Sc4PtTe (space group P21/m) / r2SCAN / density 6.35 g/cm³ / energy above competing phases 38 meV/atom / cohesive energy 4.96 eV/atom / states at Fermi level 0.71 per eV per atom
trigonal RbK3(SeO3)2 (space group P-3, #147) / r2SCAN+rVV10 / density 3.27 g/cm³ / energy above competing phases 14 meV/atom / cohesive energy 3.81 eV/atom
cubic Ne63Ag (space group Fm-3m, #225) / rev-vdW-DF2 / density 1.54 g/cm³ / energy above competing phases 44 meV/atom
monoclinic Zr2CuAs (space group P2_1/m, #11) / r2SCAN / density 7.39 g/cm³ / energy above competing phases 18 meV/atom / cohesive energy 5.35 eV/atom / states at Fermi level 0.66 per eV per atom
gamma-orthorhombic elemental boron / r2SCAN+rVV10 / density 2.58 g/cm³ / energy above competing phases 26 meV/atom / cohesive energy 6.28 eV/atom; vs observed: density 2.52 g/cm³ (γ (orthorhombic)); B (β-rhombohedral, R-3m): cohesive energy 570 kJ/mol (enthalpy of sublimation)
RbKZnI4 (space group P21/m) / r2SCAN+rVV10 / density 4.01 g/cm³ / energy above competing phases 0 meV/atom / cohesive energy 2.61 eV/atom
orthorhombic In2SnTe (space group Cmcm, #63) / r2SCAN+rVV10 / density 6.82 g/cm³ / energy above competing phases 106 meV/atom / cohesive energy 2.93 eV/atom / states at Fermi level 0.33 per eV per atom
rhombohedral CrSnS3 (space group R-3, #148) / r2SCAN+rVV10 / density 4.24 g/cm³ / energy above competing phases 65 meV/atom / cohesive energy 4.01 eV/atom